Relaxed structures from a DFT study of Zn at the Σ9 (114)[1-10] symmetric tilt grain boundary in fcc Cu

They can include metastable forms and reference structures, such as a clean host or a free molecule. Learned potentials proposed many of the starting structures, and made any amorphous part.

A slab (215 Cu and 1 Zn atoms), relaxed in r2SCAN with the first 32 atoms held:
216
Lattice="10.1135 0 0 5.0567 10.727 0 0 0 35.8" pbc="T T F"
Cu 0.633 1.252 16.306
Cu 3.161 1.252 16.306
Cu 5.69 1.252 16.306
Cu 8.218 1.252 16.306
Cu 4.426 5.955 16.878
Cu 6.954 5.955 16.878
Cu 9.482 5.955 16.878
Cu 12.01 5.955 16.878
Cu 6.954 10.02 17.302
Cu 9.482 10.02 17.302
Cu 12.01 10.02 17.302
Cu 14.539 10.02 17.302
Cu 1.897 2.639 17.849
Cu 4.426 2.639 17.849
Cu 6.954 2.639 17.849
Cu 9.482 2.639 17.849
Cu 5.69 8.003 17.95
Cu 8.218 8.003 17.95
Cu 10.746 8.003 17.95
Cu 13.274 8.003 17.95
Cu 3.161 4.656 18.496
Cu 5.69 4.656 18.496
Cu 8.218 4.656 18.496
Cu 10.746 4.656 18.496
Cu 0.633 0.592 18.92
Cu 3.161 0.592 18.92
Cu 5.69 0.592 18.92
Cu 8.218 0.592 18.92
Cu 4.426 6.616 19.492
Cu 6.954 6.616 19.492
Cu 9.482 6.616 19.492
Cu 12.01 6.616 19.492
Zn 10.738 8.278 6.401
Cu 5.681 8.277 6.497
Cu 8.202 8.275 6.495
Cu 13.274 8.276 6.495
Cu 4.421 6.101 6.949
Cu 6.941 6.101 6.949
Cu 9.466 6.09 6.946
Cu 12.01 6.09 6.946
Cu 6.943 10.293 7.475
Cu 9.471 10.301 7.476
Cu 12.005 10.301 7.476
Cu 14.532 10.293 7.475
Cu 3.153 4.053 7.904
Cu 5.68 4.055 7.905
Cu 8.206 4.053 7.904
Cu 10.737 4.055 7.903
Cu 4.418 8.008 8.54
Cu 6.943 8.008 8.54
Cu 9.47 8.009 8.538
Cu 12.005 8.009 8.538
Cu 3.151 1.515 8.58
Cu 5.681 1.515 8.579
Cu 8.21 1.515 8.581
Cu 10.737 1.514 8.581
Cu 4.415 5.662 9.335
Cu 6.944 5.662 9.335
Cu 9.472 5.663 9.333
Cu 12 5.663 9.333
Cu 5.683 9.896 9.591
Cu 8.21 9.896 9.589
Cu 10.739 9.893 9.59
Cu 13.269 9.896 9.589
Cu 1.889 3.264 9.947
Cu 4.417 3.263 9.948
Cu 6.945 3.262 9.948
Cu 9.473 3.263 9.948
Cu 5.682 7.436 10.585
Cu 8.207 7.434 10.586
Cu 10.739 7.437 10.576
Cu 13.271 7.435 10.586
Cu 1.893 0.963 10.775
Cu 4.422 0.961 10.774
Cu 6.95 0.961 10.774
Cu 9.478 0.963 10.775
Cu 3.154 5.005 11.398
Cu 5.683 5.004 11.398
Cu 8.212 5.005 11.397
Cu 10.739 5.005 11.398
Cu 4.421 9.292 11.661
Cu 6.951 9.292 11.661
Cu 9.479 9.291 11.663
Cu 12.008 9.292 11.663
Cu 3.16 2.699 12.144
Cu 5.688 2.699 12.143
Cu 8.217 2.699 12.143
Cu 10.745 2.699 12.143
Cu 4.424 6.778 12.633
Cu 6.95 6.778 12.633
Cu 9.48 6.78 12.627
Cu 12.007 6.78 12.627
Cu 0.633 0.367 12.875
Cu 3.161 0.367 12.876
Cu 5.69 0.367 12.875
Cu 8.219 0.367 12.876
Cu 4.425 4.415 13.567
Cu 6.954 4.415 13.567
Cu 9.482 4.416 13.567
Cu 12.01 4.416 13.567
Cu 5.69 8.622 13.688
Cu 8.218 8.621 13.69
Cu 10.747 8.622 13.691
Cu 13.275 8.621 13.69
Cu 1.899 2.12 14.314
Cu 4.427 2.119 14.314
Cu 6.956 2.119 14.314
Cu 9.485 2.12 14.314
Cu 3.161 6.211 14.729
Cu 5.69 6.209 14.732
Cu 8.219 6.211 14.729
Cu 10.747 6.211 14.73
Cu 6.956 10.402 14.882
Cu 9.484 10.402 14.882
Cu 12.013 10.402 14.882
Cu 14.541 10.402 14.882
Cu 4.426 8.118 15.767
Cu 6.953 8.118 15.767
Cu 9.482 8.118 15.767
Cu 12.011 8.118 15.767
Cu 3.16 3.863 15.872
Cu 5.689 3.863 15.871
Cu 8.217 3.863 15.87
Cu 10.745 3.864 15.871
Cu 4.424 9.227 19.928
Cu 6.953 9.227 19.927
Cu 9.481 9.227 19.927
Cu 12.01 9.227 19.927
Cu 3.162 2.755 20.033
Cu 5.69 2.755 20.033
Cu 8.218 2.755 20.033
Cu 10.747 2.755 20.033
Cu 3.164 5.039 20.916
Cu 5.692 5.039 20.916
Cu 8.22 5.039 20.916
Cu 10.749 5.039 20.916
Cu 1.898 0.848 21.067
Cu 4.426 0.848 21.067
Cu 6.955 0.848 21.067
Cu 9.483 0.848 21.067
Cu 5.692 7.484 21.483
Cu 8.22 7.484 21.484
Cu 10.748 7.484 21.484
Cu 13.277 7.484 21.484
Cu 1.898 3.26 22.11
Cu 4.426 3.26 22.11
Cu 6.954 3.26 22.11
Cu 9.482 3.26 22.11
Cu 5.69 9.78 22.231
Cu 8.218 9.78 22.231
Cu 10.746 9.78 22.231
Cu 13.275 9.78 22.231
Cu 4.426 5.732 22.922
Cu 6.954 5.732 22.923
Cu 9.482 5.732 22.923
Cu 12.011 5.732 22.922
Cu 3.159 1.416 23.167
Cu 5.687 1.416 23.167
Cu 8.215 1.416 23.167
Cu 10.744 1.416 23.167
Cu 4.424 8.064 23.654
Cu 6.952 8.064 23.654
Cu 9.481 8.064 23.655
Cu 12.009 8.064 23.655
Cu 3.158 3.931 24.138
Cu 5.686 3.931 24.138
Cu 8.215 3.931 24.138
Cu 10.743 3.931 24.137
Cu 6.947 10.369 24.4
Cu 9.475 10.369 24.4
Cu 12.003 10.369 24.4
Cu 14.532 10.369 24.4
Cu 3.157 6.328 25.024
Cu 5.685 6.328 25.024
Cu 8.214 6.328 25.024
Cu 10.742 6.328 25.023
Cu 1.889 2.074 25.213
Cu 4.418 2.074 25.213
Cu 6.946 2.074 25.213
Cu 9.474 2.074 25.213
Cu 5.681 8.628 25.852
Cu 8.209 8.628 25.852
Cu 10.738 8.628 25.853
Cu 13.266 8.628 25.852
Cu 4.418 4.534 26.209
Cu 6.947 4.534 26.209
Cu 9.475 4.534 26.209
Cu 12.004 4.534 26.209
Cu 0.623 0.301 26.461
Cu 3.152 0.301 26.462
Cu 5.68 0.301 26.462
Cu 8.208 0.301 26.461
Cu 4.416 6.879 27.219
Cu 6.945 6.879 27.219
Cu 9.473 6.879 27.219
Cu 12.001 6.879 27.218
Cu 3.153 2.646 27.258
Cu 5.681 2.646 27.258
Cu 8.209 2.646 27.258
Cu 10.738 2.646 27.258
Cu 6.945 9.425 27.894
Cu 9.473 9.424 27.895
Cu 12.001 9.424 27.894
Cu 14.53 9.425 27.894
Cu 3.153 4.931 28.323
Cu 5.681 4.931 28.323
Cu 8.21 4.931 28.323
Cu 10.738 4.931 28.323
Cu 0.625 0.742 28.849
Cu 3.153 0.742 28.849
Cu 5.681 0.742 28.849
Cu 8.21 0.742 28.848
Cu 1.889 2.915 29.298
Cu 4.417 2.915 29.298
Cu 6.945 2.915 29.298
Cu 9.474 2.915 29.298

A slab (215 Cu and 1 Zn atoms), relaxed in r2SCAN with the first 32 atoms held:
216
Lattice="10.1135 0 0 5.0567 10.727 0 0 0 35.8" pbc="T T F"
Cu 0.633 1.252 16.306
Cu 3.161 1.252 16.306
Cu 5.69 1.252 16.306
Cu 8.218 1.252 16.306
Cu 4.426 5.955 16.878
Cu 6.954 5.955 16.878
Cu 9.482 5.955 16.878
Cu 12.01 5.955 16.878
Cu 6.954 10.02 17.302
Cu 9.482 10.02 17.302
Cu 12.01 10.02 17.302
Cu 14.539 10.02 17.302
Cu 1.897 2.639 17.849
Cu 4.426 2.639 17.849
Cu 6.954 2.639 17.849
Cu 9.482 2.639 17.849
Cu 5.69 8.003 17.95
Cu 8.218 8.003 17.95
Cu 10.746 8.003 17.95
Cu 13.274 8.003 17.95
Cu 3.161 4.656 18.496
Cu 5.69 4.656 18.496
Cu 8.218 4.656 18.496
Cu 10.746 4.656 18.496
Cu 0.633 0.592 18.92
Cu 3.161 0.592 18.92
Cu 5.69 0.592 18.92
Cu 8.218 0.592 18.92
Cu 4.426 6.616 19.492
Cu 6.954 6.616 19.492
Cu 9.482 6.616 19.492
Cu 12.01 6.616 19.492
Cu 5.681 8.277 6.5
Cu 8.21 8.277 6.5
Cu 10.738 8.277 6.5
Cu 13.266 8.277 6.5
Cu 4.418 6.105 6.95
Cu 6.946 6.104 6.95
Cu 9.474 6.104 6.949
Cu 12.003 6.104 6.95
Cu 6.945 10.294 7.476
Cu 9.474 10.294 7.476
Cu 12.002 10.293 7.476
Cu 14.53 10.294 7.475
Cu 3.152 4.06 7.904
Cu 5.681 4.06 7.904
Cu 8.209 4.06 7.904
Cu 10.738 4.06 7.904
Cu 4.417 8.009 8.541
Cu 6.945 8.009 8.541
Cu 9.474 8.009 8.541
Cu 12.002 8.009 8.541
Cu 3.152 1.515 8.58
Cu 5.681 1.514 8.58
Cu 8.209 1.514 8.58
Cu 10.737 1.515 8.58
Cu 4.416 5.663 9.337
Cu 6.944 5.663 9.337
Cu 9.472 5.663 9.337
Cu 12.001 5.663 9.337
Cu 5.683 9.897 9.589
Cu 8.211 9.897 9.589
Cu 10.74 9.896 9.589
Cu 13.268 9.897 9.589
Cu 1.889 3.264 9.946
Cu 4.417 3.264 9.946
Cu 6.945 3.264 9.946
Cu 9.474 3.264 9.946
Cu 5.682 7.437 10.585
Cu 8.21 7.437 10.585
Cu 10.739 7.437 10.585
Cu 13.267 7.437 10.585
Cu 1.893 0.964 10.775
Cu 4.421 0.963 10.775
Cu 6.95 0.963 10.775
Cu 9.478 0.964 10.775
Cu 3.155 5.005 11.399
Cu 5.683 5.005 11.399
Cu 8.211 5.005 11.399
Cu 10.739 5.005 11.399
Cu 4.422 9.293 11.661
Cu 6.95 9.293 11.661
Cu 9.479 9.293 11.661
Cu 12.007 9.293 11.661
Cu 3.16 2.7 12.143
Cu 5.688 2.7 12.143
Cu 8.217 2.7 12.143
Cu 10.745 2.7 12.143
Cu 4.423 6.779 12.631
Cu 6.951 6.779 12.631
Cu 9.48 6.779 12.631
Cu 12.008 6.779 12.631
Cu 0.633 0.368 12.876
Cu 3.162 0.368 12.876
Cu 5.69 0.368 12.876
Cu 8.219 0.368 12.876
Cu 4.425 4.416 13.567
Cu 6.954 4.416 13.567
Cu 9.482 4.416 13.567
Cu 12.011 4.416 13.567
Cu 5.69 8.622 13.688
Cu 8.219 8.622 13.688
Cu 10.747 8.622 13.688
Cu 13.275 8.622 13.688
Cu 1.899 2.119 14.314
Cu 4.427 2.119 14.314
Cu 6.956 2.119 14.314
Cu 9.484 2.119 14.314
Cu 3.162 6.21 14.731
Cu 5.69 6.211 14.731
Cu 8.219 6.21 14.731
Cu 10.747 6.21 14.731
Cu 6.956 10.402 14.882
Cu 9.485 10.402 14.882
Cu 12.013 10.402 14.882
Cu 14.541 10.402 14.882
Cu 4.426 8.118 15.766
Cu 6.954 8.118 15.766
Cu 9.482 8.118 15.766
Cu 12.011 8.118 15.766
Cu 3.16 3.863 15.871
Cu 5.689 3.863 15.871
Cu 8.217 3.863 15.871
Cu 10.745 3.863 15.871
Cu 4.424 9.227 19.928
Cu 6.953 9.227 19.927
Cu 9.482 9.227 19.928
Cu 12.01 9.227 19.928
Cu 3.161 2.755 20.033
Cu 5.69 2.755 20.033
Cu 8.218 2.755 20.033
Cu 10.746 2.755 20.032
Cu 3.164 5.038 20.915
Cu 5.692 5.039 20.916
Cu 8.22 5.039 20.915
Cu 10.749 5.039 20.915
Cu 1.897 0.848 21.068
Cu 4.426 0.848 21.067
Cu 6.954 0.848 21.068
Cu 9.482 0.848 21.068
Cu 5.692 7.484 21.483
Cu 8.219 7.484 21.483
Cu 10.748 7.484 21.484
Cu 13.277 7.484 21.484
Cu 1.898 3.258 22.11
Cu 4.427 3.259 22.11
Cu 6.954 3.26 22.111
Cu 9.482 3.259 22.11
Cu 5.689 9.78 22.231
Cu 8.218 9.78 22.23
Cu 10.747 9.78 22.233
Cu 13.274 9.781 22.234
Cu 4.427 5.731 22.922
Cu 6.955 5.732 22.923
Cu 9.482 5.731 22.922
Cu 12.011 5.732 22.919
Cu 3.16 1.416 23.168
Cu 5.688 1.416 23.17
Cu 8.215 1.416 23.17
Cu 10.743 1.416 23.168
Cu 4.426 8.063 23.652
Cu 6.953 8.065 23.654
Cu 9.48 8.063 23.651
Cu 12.009 8.063 23.656
Cu 3.157 3.931 24.135
Cu 5.687 3.931 24.139
Cu 8.214 3.93 24.139
Cu 10.744 3.931 24.135
Cu 6.947 10.37 24.398
Cu 9.474 10.367 24.401
Cu 12.004 10.368 24.407
Cu 14.534 10.368 24.401
Cu 3.157 6.325 25.021
Cu 5.685 6.33 25.023
Cu 8.215 6.329 25.023
Cu 10.743 6.325 25.02
Cu 1.889 2.074 25.214
Cu 4.415 2.078 25.213
Cu 6.946 2.075 25.218
Cu 9.477 2.079 25.213
Cu 10.734 8.626 25.848
Cu 13.27 8.627 25.848
Cu 5.683 8.63 25.852
Cu 8.208 8.629 25.852
Cu 4.417 4.534 26.209
Cu 6.947 4.539 26.209
Cu 9.476 4.534 26.209
Cu 12.003 4.527 26.207
Cu 0.624 0.302 26.462
Cu 3.149 0.301 26.462
Cu 5.675 0.305 26.461
Cu 8.212 0.306 26.461
Cu 4.417 6.879 27.219
Cu 6.944 6.883 27.221
Cu 9.472 6.878 27.22
Cu 12.001 6.861 27.213
Cu 3.153 2.644 27.261
Cu 5.681 2.65 27.26
Cu 8.209 2.65 27.26
Cu 10.736 2.644 27.261
Cu 6.944 9.424 27.897
Cu 9.462 9.425 27.898
Cu 14.539 9.426 27.898
Zn 12 9.373 27.985
Cu 3.152 4.929 28.323
Cu 5.68 4.935 28.323
Cu 8.209 4.935 28.323
Cu 10.737 4.929 28.323
Cu 0.627 0.744 28.852
Cu 3.149 0.744 28.852
Cu 5.674 0.751 28.857
Cu 8.216 0.752 28.857
Cu 1.888 2.917 29.301
Cu 4.416 2.92 29.302
Cu 6.945 2.92 29.3
Cu 9.474 2.92 29.302

A slab (215 Cu and 1 Zn atoms), relaxed in r2SCAN with the first 32 atoms held:
216
Lattice="10.1135 0 0 5.0567 10.727 0 0 0 35.8" pbc="T T F"
Cu 0.633 1.252 16.306
Cu 3.161 1.252 16.306
Cu 5.69 1.252 16.306
Cu 8.218 1.252 16.306
Cu 4.426 5.955 16.878
Cu 6.954 5.955 16.878
Cu 9.482 5.955 16.878
Cu 12.01 5.955 16.878
Cu 6.954 10.02 17.302
Cu 9.482 10.02 17.302
Cu 12.01 10.02 17.302
Cu 14.539 10.02 17.302
Cu 1.897 2.639 17.849
Cu 4.426 2.639 17.849
Cu 6.954 2.639 17.849
Cu 9.482 2.639 17.849
Cu 5.69 8.003 17.95
Cu 8.218 8.003 17.95
Cu 10.746 8.003 17.95
Cu 13.274 8.003 17.95
Cu 3.161 4.656 18.496
Cu 5.69 4.656 18.496
Cu 8.218 4.656 18.496
Cu 10.746 4.656 18.496
Cu 0.633 0.592 18.92
Cu 3.161 0.592 18.92
Cu 5.69 0.592 18.92
Cu 8.218 0.592 18.92
Cu 4.426 6.616 19.492
Cu 6.954 6.616 19.492
Cu 9.482 6.616 19.492
Cu 12.01 6.616 19.492
Cu 5.682 8.277 6.499
Cu 8.21 8.277 6.5
Cu 10.738 8.277 6.499
Cu 13.267 8.277 6.499
Cu 4.418 6.104 6.949
Cu 6.946 6.104 6.949
Cu 9.475 6.104 6.949
Cu 12.003 6.104 6.949
Cu 6.946 10.294 7.474
Cu 9.474 10.293 7.475
Cu 12.002 10.293 7.474
Cu 14.531 10.294 7.474
Cu 3.153 4.059 7.903
Cu 5.681 4.059 7.903
Cu 8.209 4.06 7.903
Cu 10.738 4.059 7.903
Cu 4.417 8.009 8.54
Cu 6.945 8.009 8.54
Cu 9.474 8.008 8.54
Cu 12.002 8.009 8.54
Cu 3.152 1.514 8.579
Cu 5.681 1.514 8.579
Cu 8.209 1.514 8.579
Cu 10.737 1.514 8.579
Cu 4.416 5.663 9.336
Cu 6.944 5.663 9.336
Cu 9.473 5.663 9.336
Cu 12.001 5.663 9.336
Cu 5.683 9.897 9.589
Cu 8.211 9.897 9.589
Cu 10.74 9.897 9.589
Cu 13.268 9.897 9.589
Cu 1.889 3.263 9.945
Cu 4.417 3.263 9.945
Cu 6.946 3.263 9.945
Cu 9.474 3.263 9.945
Cu 5.682 7.436 10.585
Cu 8.21 7.436 10.585
Cu 10.739 7.436 10.585
Cu 13.267 7.436 10.585
Cu 1.893 0.964 10.774
Cu 4.422 0.963 10.775
Cu 6.95 0.963 10.774
Cu 9.478 0.964 10.775
Cu 3.155 5.004 11.398
Cu 5.683 5.004 11.399
Cu 8.211 5.004 11.398
Cu 10.74 5.004 11.398
Cu 4.422 9.293 11.661
Cu 6.951 9.293 11.66
Cu 9.479 9.293 11.66
Cu 12.007 9.293 11.66
Cu 3.16 2.7 12.143
Cu 5.688 2.7 12.143
Cu 8.217 2.7 12.143
Cu 10.745 2.7 12.143
Cu 4.423 6.779 12.631
Cu 6.951 6.779 12.631
Cu 9.48 6.779 12.631
Cu 12.008 6.779 12.631
Cu 0.633 0.368 12.876
Cu 3.162 0.368 12.875
Cu 5.69 0.368 12.876
Cu 8.219 0.368 12.876
Cu 4.425 4.416 13.567
Cu 6.954 4.416 13.567
Cu 9.482 4.416 13.567
Cu 12.011 4.416 13.567
Cu 5.69 8.622 13.688
Cu 8.219 8.622 13.688
Cu 10.747 8.622 13.688
Cu 13.275 8.622 13.688
Cu 1.899 2.119 14.314
Cu 4.427 2.119 14.314
Cu 6.956 2.119 14.314
Cu 9.484 2.119 14.314
Cu 3.162 6.21 14.731
Cu 5.69 6.211 14.731
Cu 8.219 6.211 14.731
Cu 10.747 6.21 14.731
Cu 6.956 10.402 14.882
Cu 9.485 10.402 14.882
Cu 12.013 10.402 14.882
Cu 14.541 10.402 14.882
Cu 4.426 8.118 15.766
Cu 6.954 8.118 15.766
Cu 9.482 8.118 15.766
Cu 12.011 8.118 15.766
Cu 3.16 3.863 15.871
Cu 5.689 3.863 15.871
Cu 8.217 3.863 15.871
Cu 10.745 3.863 15.871
Cu 4.424 9.227 19.927
Cu 6.953 9.227 19.927
Cu 9.481 9.227 19.928
Cu 12.01 9.227 19.928
Cu 3.161 2.755 20.033
Cu 5.69 2.755 20.033
Cu 8.218 2.755 20.033
Cu 10.747 2.755 20.033
Cu 3.164 5.039 20.915
Cu 5.693 5.039 20.915
Cu 8.22 5.039 20.915
Cu 10.749 5.039 20.915
Cu 1.898 0.847 21.067
Cu 4.426 0.848 21.067
Cu 6.954 0.847 21.068
Cu 9.482 0.848 21.068
Cu 5.692 7.485 21.483
Cu 8.22 7.485 21.483
Cu 10.749 7.484 21.485
Cu 13.277 7.484 21.485
Cu 1.898 3.26 22.11
Cu 4.426 3.26 22.11
Cu 6.955 3.26 22.11
Cu 9.483 3.26 22.11
Cu 5.689 9.78 22.231
Cu 8.219 9.78 22.231
Cu 10.747 9.78 22.232
Cu 13.275 9.781 22.233
Cu 4.428 5.732 22.919
Cu 6.955 5.733 22.922
Cu 9.482 5.732 22.919
Cu 12.011 5.733 22.921
Cu 3.159 1.417 23.167
Cu 5.688 1.417 23.169
Cu 8.216 1.417 23.169
Cu 10.745 1.418 23.167
Cu 4.425 8.064 23.656
Cu 6.954 8.064 23.652
Cu 9.482 8.064 23.656
Cu 12.01 8.065 23.658
Cu 3.158 3.932 24.137
Cu 5.687 3.933 24.136
Cu 8.215 3.932 24.136
Cu 10.744 3.931 24.137
Cu 6.948 10.368 24.398
Cu 9.475 10.37 24.399
Cu 12.004 10.371 24.403
Cu 14.534 10.37 24.399
Cu 3.158 6.327 25.02
Cu 5.685 6.328 25.023
Cu 8.215 6.327 25.023
Cu 10.742 6.326 25.02
Cu 1.89 2.071 25.215
Cu 4.417 2.076 25.214
Cu 6.946 2.08 25.215
Cu 9.476 2.076 25.214
Cu 5.683 8.626 25.851
Cu 8.209 8.625 25.852
Cu 10.736 8.632 25.855
Cu 13.27 8.633 25.854
Cu 4.419 4.531 26.209
Cu 6.947 4.537 26.21
Cu 9.475 4.53 26.209
Cu 12.004 4.525 26.21
Cu 0.624 0.296 26.462
Cu 3.15 0.296 26.462
Cu 5.676 0.309 26.459
Cu 8.211 0.31 26.459
Cu 4.431 6.874 27.224
Cu 6.946 6.877 27.222
Cu 9.461 6.873 27.224
Cu 3.153 2.638 27.262
Cu 5.681 2.649 27.262
Cu 8.209 2.649 27.262
Cu 10.737 2.638 27.262
Zn 12.002 6.917 27.344
Cu 6.945 9.418 27.895
Cu 9.475 9.424 27.896
Cu 14.528 9.424 27.896
Cu 12.001 9.462 27.901
Cu 3.159 4.912 28.337
Cu 5.684 4.927 28.329
Cu 8.208 4.926 28.329
Cu 10.732 4.911 28.337
Cu 0.626 0.733 28.852
Cu 3.154 0.733 28.852
Cu 5.68 0.747 28.852
Cu 8.213 0.747 28.852
Cu 1.889 2.899 29.305
Cu 4.418 2.907 29.306
Cu 6.946 2.913 29.305
Cu 9.474 2.907 29.306

A slab (216 Cu and 1 Zn atoms), relaxed in r2SCAN with the first 32 atoms held:
217
Lattice="10.1135 0 0 5.0567 10.727 0 0 0 35.8" pbc="T T F"
Cu 0.633 1.252 16.306
Cu 3.161 1.252 16.306
Cu 5.69 1.252 16.306
Cu 8.218 1.252 16.306
Cu 4.426 5.955 16.878
Cu 6.954 5.955 16.878
Cu 9.482 5.955 16.878
Cu 12.01 5.955 16.878
Cu 6.954 10.02 17.302
Cu 9.482 10.02 17.302
Cu 12.01 10.02 17.302
Cu 14.539 10.02 17.302
Cu 1.897 2.639 17.849
Cu 4.426 2.639 17.849
Cu 6.954 2.639 17.849
Cu 9.482 2.639 17.849
Cu 5.69 8.003 17.95
Cu 8.218 8.003 17.95
Cu 10.746 8.003 17.95
Cu 13.274 8.003 17.95
Cu 3.161 4.656 18.496
Cu 5.69 4.656 18.496
Cu 8.218 4.656 18.496
Cu 10.746 4.656 18.496
Cu 0.633 0.592 18.92
Cu 3.161 0.592 18.92
Cu 5.69 0.592 18.92
Cu 8.218 0.592 18.92
Cu 4.426 6.616 19.492
Cu 6.954 6.616 19.492
Cu 9.482 6.616 19.492
Cu 12.01 6.616 19.492
Cu 5.681 8.278 6.499
Cu 8.21 8.278 6.5
Cu 10.738 8.278 6.5
Cu 13.267 8.278 6.5
Cu 4.418 6.105 6.95
Cu 6.946 6.105 6.95
Cu 9.474 6.105 6.95
Cu 12.003 6.105 6.949
Cu 6.946 10.294 7.475
Cu 9.474 10.294 7.475
Cu 12.002 10.294 7.475
Cu 14.53 10.294 7.475
Cu 3.152 4.061 7.904
Cu 5.681 4.061 7.904
Cu 8.209 4.061 7.904
Cu 10.738 4.061 7.904
Cu 4.417 8.01 8.541
Cu 6.945 8.01 8.54
Cu 9.473 8.01 8.54
Cu 12.002 8.01 8.54
Cu 3.152 1.516 8.579
Cu 5.68 1.515 8.58
Cu 8.209 1.515 8.58
Cu 10.737 1.516 8.58
Cu 4.416 5.664 9.337
Cu 6.944 5.664 9.337
Cu 9.472 5.664 9.337
Cu 12.001 5.664 9.337
Cu 5.683 9.898 9.589
Cu 8.211 9.898 9.589
Cu 10.739 9.898 9.589
Cu 13.268 9.898 9.589
Cu 1.888 3.264 9.946
Cu 4.417 3.264 9.946
Cu 6.945 3.264 9.946
Cu 9.473 3.264 9.946
Cu 5.682 7.438 10.585
Cu 8.21 7.438 10.585
Cu 10.738 7.438 10.586
Cu 13.267 7.438 10.585
Cu 1.893 0.964 10.775
Cu 4.421 0.965 10.775
Cu 6.95 0.964 10.775
Cu 9.478 0.964 10.775
Cu 3.154 5.005 11.399
Cu 5.683 5.005 11.4
Cu 8.211 5.005 11.399
Cu 10.739 5.005 11.399
Cu 4.422 9.294 11.661
Cu 6.95 9.294 11.661
Cu 9.479 9.294 11.661
Cu 12.007 9.295 11.661
Cu 3.16 2.7 12.143
Cu 5.688 2.7 12.144
Cu 8.216 2.7 12.144
Cu 10.745 2.7 12.143
Cu 4.422 6.78 12.63
Cu 6.951 6.779 12.631
Cu 9.479 6.779 12.632
Cu 12.008 6.779 12.632
Cu 0.633 0.368 12.876
Cu 3.162 0.368 12.876
Cu 5.69 0.369 12.876
Cu 8.218 0.369 12.876
Cu 4.425 4.416 13.568
Cu 6.954 4.416 13.568
Cu 9.482 4.416 13.568
Cu 12.01 4.416 13.568
Cu 5.69 8.623 13.689
Cu 8.219 8.623 13.688
Cu 10.747 8.623 13.688
Cu 13.275 8.623 13.688
Cu 1.899 2.12 14.314
Cu 4.427 2.12 14.315
Cu 6.956 2.12 14.315
Cu 9.484 2.12 14.314
Cu 3.162 6.211 14.732
Cu 5.69 6.212 14.729
Cu 8.218 6.211 14.731
Cu 10.747 6.211 14.731
Cu 6.956 10.402 14.882
Cu 9.484 10.402 14.883
Cu 12.013 10.402 14.882
Cu 14.541 10.402 14.882
Cu 4.425 8.119 15.767
Cu 6.954 8.118 15.767
Cu 9.482 8.118 15.766
Cu 12.01 8.118 15.766
Cu 3.16 3.864 15.872
Cu 5.689 3.863 15.872
Cu 8.217 3.863 15.872
Cu 10.745 3.864 15.872
Cu 4.425 9.228 19.927
Cu 6.952 9.229 19.927
Cu 9.482 9.228 19.93
Cu 12.009 9.229 19.93
Cu 3.163 2.755 20.032
Cu 5.69 2.755 20.033
Cu 8.217 2.755 20.032
Cu 10.746 2.755 20.031
Cu 3.163 5.04 20.917
Cu 5.692 5.039 20.915
Cu 8.221 5.04 20.916
Cu 10.749 5.039 20.914
Cu 1.897 0.849 21.068
Cu 4.426 0.848 21.069
Cu 6.954 0.848 21.07
Cu 9.482 0.849 21.068
Cu 5.691 7.485 21.485
Cu 8.217 7.486 21.479
Cu 10.748 7.485 21.481
Cu 13.279 7.485 21.479
Cu 1.898 3.258 22.106
Cu 4.426 3.26 22.11
Cu 6.954 3.26 22.11
Cu 9.483 3.258 22.107
Cu 5.69 9.783 22.233
Cu 8.216 9.783 22.233
Cu 10.746 9.782 22.237
Cu 13.276 9.783 22.235
Cu 4.427 5.732 22.922
Cu 6.954 5.732 22.922
Cu 9.484 5.729 22.921
Cu 12.01 5.729 22.921
Cu 3.158 1.42 23.17
Cu 5.687 1.42 23.172
Cu 8.217 1.42 23.171
Cu 10.744 1.418 23.172
Cu 9.477 8.063 23.643
Cu 12.013 8.063 23.644
Cu 4.426 8.067 23.654
Cu 6.952 8.067 23.654
Cu 3.158 3.927 24.136
Cu 5.687 3.929 24.142
Cu 8.215 3.926 24.136
Cu 10.743 3.922 24.131
Cu 6.947 10.373 24.407
Cu 9.473 10.373 24.403
Cu 12.006 10.372 24.403
Cu 14.533 10.373 24.407
Cu 3.162 6.324 25.015
Cu 5.686 6.328 25.021
Cu 8.21 6.323 25.014
Cu 10.742 6.32 25.023
Cu 1.89 2.071 25.226
Cu 4.416 2.073 25.222
Cu 6.947 2.074 25.222
Cu 9.475 2.071 25.225
Cu 8.21 8.634 25.848
Cu 10.738 8.634 25.819
Cu 13.266 8.635 25.848
Cu 5.681 8.634 25.851
Cu 4.415 4.532 26.216
Cu 6.949 4.532 26.216
Cu 9.479 4.519 26.208
Cu 12 4.519 26.208
Cu 0.623 0.306 26.475
Cu 3.163 0.293 26.479
Cu 5.679 0.29 26.471
Cu 8.195 0.293 26.479
Cu 9.413 6.846 27.169
Cu 12.061 6.847 27.167
Cu 4.433 6.88 27.215
Cu 6.928 6.88 27.216
Cu 3.152 2.644 27.271
Cu 5.68 2.635 27.269
Cu 8.21 2.643 27.271
Cu 10.738 2.665 27.276
Cu 6.945 9.425 27.899
Cu 14.529 9.425 27.898
Cu 9.474 9.403 27.951
Cu 11.999 9.403 27.951
Cu 3.155 4.931 28.34
Cu 5.681 4.921 28.327
Cu 8.207 4.931 28.34
Cu 10.737 4.998 28.376
Cu 0.625 0.749 28.86
Cu 3.15 0.743 28.864
Cu 5.682 0.732 28.868
Cu 8.214 0.743 28.863
Zn 10.737 7.521 29.068
Cu 1.887 2.927 29.311
Cu 4.418 2.91 29.309
Cu 6.944 2.91 29.309
Cu 9.475 2.926 29.31
